Calculated properties

With LAK, we obtain for a 2D slab of SnBiSbTe4 (+3% uniaxial strain in its plane, at right angles to a shortest lattice vector, other dimensions held) (remark: doubtful) a CBM depth below vacuum of 4.3 eV.